DFT results

We ran r2SCAN+rVV10 on DyNpPo4 (Imm2, orthorhombic) and found that its Dy 5d projected DOS at the Fermi level (states/eV per Dy atom) is 0.17, its Np 6d projected DOS at the Fermi level (states/eV per Np atom) is 0.19, its Np 5f projected DOS at the Fermi level (states/eV per Np atom) is 0.54 and its Po 6p projected DOS at the Fermi level (states/eV per Po atom) is 0.35.
When Y2PtCu3Ge4 (P-4m2) is calculated with r²SCAN, the CIELAB lightness is 77, the CIE 1976 a* coordinate is 3, the b* coordinate in CIELAB colour space is -1 and the chroma in the CIE L*a*b* colour space is 3.
When Nb2VFe (P4/mmm, tetragonal) is calculated with r²SCAN, the volume is 15 Å^3/atom.
When Cs2Mo2O5(HAsO4)2·H2O (P-1, triclinic) is calculated with r2SCAN with spin–orbit coupling, the hole-band spin splitting is 0.00 meV, the k-linear spin-splitting coefficient of the valence band is 0.00 eV Å, the conduction-band spin splitting Δc is 0.00 meV and the conduction-band spin-splitting constant α is 0.00 eV Å.
We ran r²SCAN on Y3Al4Si6 (P-3m1) and found that its optical reflectivity R at 450 nm is 48 %, its optical reflectivity R at 550 nm is 47 %, its optical reflectivity R at 633 nm is 48 % and its optical reflectivity R at 650 nm is 48 %.
When RbKSnSe2S (P-1, triclinic) is calculated with r2SCAN+rVV10, the electron effective mass mn* (density of states) is 0.43 m_0, the electron effective density of states (Nc) at 300 K is 7e+18 per cm³, the gap to the next-higher conduction band is 0.41 eV, the effective mass of holes is 3.6 m_0, the density of states effective mass of holes is 5.3 m_0 and the Nv at 300 K is 3.1e+20 per cm³.
We ran r²SCAN on YCuBN (P4/nmm, tetragonal) and found that its nearest-neighbour bond length d(B–N) is 1.44 Å, its nearest-neighbour bond length d(Cu–B) is 2.20 Å and its nearest-neighbour bond length d(Y–N) is 2.34 Å.
We ran HSE on Mg3Si2 (P43212, tetragonal) and found that its calculated bandgap energy is 0.0 eV.